DFT results

Formula & Case & Method & Remark & Activation barrier for a jump into an adjacent vacant Zr site [eV] \\
\hline
B on Zr's site in amorphous Ni50Zr50 & mean over sites & RPBE on r2SCAN geometries & not checked against measurements; a learned potential made the glass; only 1 site gave a value; sites were chosen for an easy hop of the host's atom & 0.80 \\